First-principles data

Formula & Symmetry & Theory & ε$_s$ \\
\hline
Y3ScO6 & Cmc21 & r2SCAN & 16 \\
ZnFeP$_2$O$_7$ & P-1, triclinic & r2SCAN+U and HSE06 & 9 \\
La$_2$CuPdO$_6$ & P2$_1$/c, monoclinic & PBEsol+U & 23 \\
Mg$_6$Ge$_2$Si & Immm, orthorhombic & r2SCAN & 20 \\